Simulation summary

| formula | symmetry | theory | ΔH_f [eV atom⁻¹] | lab value |
|---|---|---|---|---|
| 2H-silver nickelate | P6₃/mmc | r2SCAN | -0.81 | - |
| tribasic sodium phosphate (Na₃PO₄) | Cc | r2SCAN | -2.34 | Na3PO4 (P-421c): formation enthalpy -1917.4 kJ/mol, or -2.4841 eV/atom (298 K) |
| B2 F1 H1 O4 Pb1 | P1 | r²SCAN+rVV10 | -2.23 | - |
| I1 Pd1 Ti6 | Pm3̄ | PBE | -0.13 | - |
| Sn1 Te1 Zr1 | P4/nmm | rev-vdW-DF2 | -0.73 | - |
| Au2 Ra1 Si2 | I4/mmm | r2SCAN | -0.34 | - |
| Ag1 Br6 La1 Sr1 | P6̄ | r2SCAN | -1.92 | - |
| Cu2 Pd2 Sn1 Zn3 | Fmmm | PBEsol | -0.26 | - |
| Ir5CuZn2B2 | P4/mbm | r2SCAN | -0.18 | - |
| Ba1 Ni1 Sn3 | I4mm | r2SCAN | -0.49 | - |
| C1 N3 Ti4 | R3̄m | r2SCAN | -1.72 | - |
| cubic rubidium telluride | - | r2SCAN | -1.21 | - |
| trirutile Al₂TeO₆ | - | r²SCAN+rVV10 | -2.45 | - |
| As2 Pd1 Ru1 Sr1 | I4̄m2 | r2SCAN | -0.72 | - |
| Y7In3C2 | Cmmm | r2SCAN | -0.64 | - |
| GaPBr4Cl4 | P-4m2 | r²SCAN+rVV10 | -0.85 | - |
| Be1 Mo1 S1 Se2 | P3m1 | HSE06+D3 | -0.82 | - |
| Ga4 Li1 Yb1 | P6̄m2 | r2SCAN | -0.52 | - |
| N4 Na1 Ti1 Zr2 | Cmmm | r2SCAN | -1.65 | - |
| Cs1 Hg4 La1 | P6/mmm | r2SCAN | -0.43 | - |
| Bi1 Cd2 Ho1 O6 | R3 | r2SCAN | -1.84 | - |
| K1 Na1 O6 Ta2 | R3m | r2SCAN | -2.90 | - |
| Co2 O6 Te1 | P3̄1m | r2SCAN | -1.14 | - |
| Bi2 Cl1 Cs1 F6 | Cmcm | r²SCAN+rVV10 | -2.56 | - |
| Pt2InSe3 | R-3m | r²SCAN+rVV10 | -0.46 | - |
| Al1 O3 Sb1 | R3̄ | r²SCAN+D4 | -2.41 | - |
| Ag1 In1 S4 Zn2 | I4̄2m | r2SCAN | -0.76 | - |
| As1 Be1 Ca1 I1 | P3̄m1 | rev-vdW-DF2 | -0.99 | - |
| B4 Sc1 Y1 | Pmmm | r2SCAN | -0.74 | - |
| AlB2-type CaSi2 | P6/mmm | r2SCAN | -0.33 | CaSi2 (R-3m): formation enthalpy -151.04 kJ/mol |
| Li6BeAlSi | P-6m2 | r2SCAN | -0.08 | - |
| Li5NbO5 | C2/m | r²SCAN+rVV10 | -2.48 | - |